1. aqueous oxidation of the Ge-Si bond of Ge(OH)2-Si on an edge of a ten-atom cage cut from silicon and capped with H, as on a (100) face, with Si elsewhere (a cluster model of SiGe) by HO2⁻, reactants plus 3 explicit H2O, etchant conc. 1 M, multistep oxidative route: PBE0-D3(BJ)/SMD//B3LYP-D4 (remark: this method missed its lab check; ωB97M-V's barriers for Ge and SiGe are far above those from measured etch rates) Gibbs energy barrier at 25 °C (largest rise from the reactants or any minimum reached first) 32.2 kJ/mol, log10 of the Eyring rate per bond in s⁻¹ (25 °C, 1 mol/L of etchant) 7.2
2. aq. HO2⁻ oxidation of SiF3-SiH(SiH3)2 (Si-Si bond, Si cluster model), reactants plus 3 explicit H2O, etchant conc. 1 M, multistep oxidative route: r2SCAN-D4/SMD//B3LYP-D4 (remark: this method missed its lab check; another path, with a much lower barrier, may be taken instead) Gibbs energy barrier at 25 °C (largest rise from the reactants or any minimum reached first) 18.8 kJ/mol, log10 of the Eyring rate per bond in s⁻¹ (25 °C, 1 mol/L of etchant) 9.5
3. hydrolysis of the Si-Si bond in Si(OH)3-Si(SiH3)3 (a cluster model of silicon) in aqueous solution, 3 additional explicit water molecules, pure water, associative pathway, not the lowest one found: r2SCAN-D4/SMD//B3LYP-D4 (remark: this method missed its lab check) Gibbs energy barrier at 25 °C (largest rise from the reactants or any minimum reached first) 68.8 kJ/mol
4. oxidative attack of Br2 on the Cd–S bond of the Cd(OH)(H2O)2–SH cluster model of CdS in water, reactants plus 3 explicit H2O, etchant conc. 1 M, multistep oxidative route: r2SCAN-D4/SMD//B3LYP-D4 (remark: this method missed its lab check; the metal has fewer neighbors than in many solids, so may react far more easily than its film; the metal may hold too few waters; ωB97M-V's barriers on metals are below measured ones) Gibbs energy barrier at 25 °C (largest rise from the reactants or any minimum reached first) 41.5 kJ/mol, log10 of the Eyring rate per bond in s⁻¹ (25 °C, 1 mol/L of etchant) 5.5